Simulation summary

Compound	Space group	Method	Remark	Result
RhPb2	Fddd	PET-MAD-S 1.6 (machine-learned potential)	-	enthalpy of formation -0.09 eV atom⁻¹
L10 FeNi	P4/mmm	EAM (force field)	without LO-TO splitting	highest optical phonon frequency at Γ 511 cm-1
Zr2NiSi3	P63/mmc	DFT-HSE06	without LO-TO splitting	highest optical phonon frequency at Γ 427 cm-1
Au7Cu2	P-31m	DFT-PBEsol	-	N(E) within ~0.2 eV of EF 0.273 states/eV per atom